Compound  Symmetry  Theory  Volume-normalised absorption cross-section of a small spherical particle in water over 400–700 nm [μm²/μm³]  Volume-normalised absorption cross-section of a small spherical particle in water over 700–1350 nm [μm²/μm³]
Ca2Ni3  Cmce  DFT (r2SCAN)  18  5.0